First-principles data

With GGA-PBEsol, we obtain for the (100) surface of CaIrB (C2/m) (3.5 Å film) (remark: doubtful) a N(E) within ~0.2 eV of EF of 0.479 states/eV per atom. With PBEsol+DMFT, we obtain for Rh(As)× in Ni₂Rh₂AsP (P4mm, #99) (24-atom cell) a largest local d moment surviving at long times in the paramagnet of 0.538 μ_B and a maximum equal-time d-shell moment of 1.347 μ_B. Calculations on WRuO₅ (100) (Pmma, #51) (9.6 Å film) with rev-vdW-DF2 yield an electron work function of 4.82 eV. Calculations on V(Ca)× (site 5 of 5) in MnCa₅P₄ (Cm, #8) (30-atom cell, from the pure elements) with GGA-PBEsol (remark: not the ground state) yield a defect formation enthalpy ΔHf of 2.91 eV. Calculations on the (11-20) surface of Mg2InN (R-3m) (6.4 Å film) with HSE06 hybrid DFT yield a N(E) within ~0.2 eV of EF of 0.154 states/eV per atom. Calculations on Mo(Ta) in cubic TaKO₃ (1 in 8) with r2SCAN+D3(BJ) (remark: doubtful: it includes the strain energy of another functional's geometry) yield an energy of substitution of 4.10 eV. With optB88-vdW, we obtain for a neutral Ge-on-Hf antisite in Hf2GeSb (P63/mmc) (32-atom cell, from the pure elements) (remark: doubtful: it includes the strain energy of another functional's geometry) a defect formation enthalpy ΔHf of 2.92 eV. Calculations on Cl(S) (site 1 of 4) in VTiZr₂S₈ (P-3m1, #164) (1 in 24) with PBEsol+DMFT (remark: doubtful: the cells may differ in a second way, such as a distortion that only some of them made, so their differences needn't come from the stated change) yield a largest local d moment surviving at long times in the paramagnet of 1.062 μ_B and a maximum equal-time d-shell moment of 2.038 μ_B. Calculations on RuNi5 (Pmmn) with GGA-PBEsol yield a N(E) within ~0.4 eV of EF of 1.619 states/eV per atom, a spin polarisation near the Fermi level of -12.29 %, a modulus of rigidity (Hill average) of 107.4 GPa, an E_Hill of 279.5 GPa, a highest spin moment of any atom of 0.586 μ_B and a Poisson's ratio (Hill) of 0.301. Calculations on B(C) (site 2 of 2) in Al₃Ti₂Hf₄C₃ (C2/c, #15) (1 in 6) with r2SCAN meta-GGA yield a N(E) within ~0.4 eV of EF of 0.373 states/eV per atom. Calculations on Ni₃CoGeSi₃ (Pmm2, #25) with BEEF-vdW yield a N(E) within ~0.4 eV of EF of 0.246 states/eV per atom. With AM05, we obtain for V(Cl)× in BaHOCl (Pnma, #62) (32-atom cell) a net spin magnetization integrated over the cell of 1 μ_B and a highest spin moment of any atom of 0.185 μ_B. Calculations on Mg₆Se₄TeS (Cm, #8) with SCAN+rVV10 yield a heat of formation of -1.38 eV per atom. With r2SCAN meta-GGA, we obtain for SnZr₂ (101) (I4/mmm, #139) (13.8 Å film) an electron work function of 3.08 eV. Calculations on Zr₃Hf₂C₂N₃ (I4/mmm, #139) with GGA-PBEsol yield a C33 of 569.0 GPa, a C44 of 164.1 GPa, a Poisson's ratio (Hill) of 0.210, an aggregate compressional wave velocity VP of 7.295 km/s, a transverse sound velocity vt of the polycrystalline aggregate of 4.417 km/s and a Debye temperature from elastic wave velocities of 635.2 K. Calculations on Fe(W) in WCaO₄ (I4₁/a, #88) (12.5% Fe) with PBE0 yield a calculated widest DOS gap near the Fermi level EF of 4.283 eV, a calculated E_LUMO − E_HOMO of 4.283 eV, a net spin magnetization integrated over the cell of 2 μ_B and a highest spin moment of any atom of 1.520 μ_B. With r2SCAN meta-GGA, we obtain for CuPt₂ (001) (Pnma, #62) (12.2 Å film) an electron work function of 5.04 eV. Calculations on Re substituting for Zr in Zr3O (P6322) (1 in 18) with r2SCAN meta-GGA (remark: doubtful) yield an avg. dopant–NN distance (2 neighbors) of 2.196 Å. With r2SCAN meta-GGA, we obtain for Zn(Al)× (site 2 of 2) in Al₄ZnO₇ (C2/c, #15) (48-atom cell) (remark: doubtful: the cell isn't fully relaxed) a net spin magnetization integrated over the cell of 1 μ_B and a highest spin moment of any atom of 0.267 μ_B. With HSE06 hybrid DFT, we obtain for Pt₂Hf₂Sc (P4/mbm, #127) a N(E) within ~0.4 eV of EF of 0.684 states/eV per atom. With GGA-PBEsol, we obtain for Zn₂Cu₄Ca (I4/mmm, #139) a heat of formation of -0.13 eV per atom. Calculations on HgSn₂SeTe₂ (C2, #5) with r2SCAN meta-GGA yield a N(E) within ~0.4 eV of EF of 0.367 states/eV per atom. With HSE06 hybrid DFT, we obtain for NbTa₇ (100) (I4/mmm, #139) (9.3 Å film) (remark: doubtful) a N(E) within ~0.2 eV of EF of 1.029 states/eV per atom. With r2SCAN meta-GGA, we obtain for Cl(N) (site 2 of 2) in hexagonal Ta₂N (P-31m, #162) (1 in 9) a cell length a of 5.352 Å, a lattice constant c of 4.980 Å, an avg. dopant–NN distance (6 neighbors) of 2.370 Å and a relative variation of the volume per atom of 3.333 %.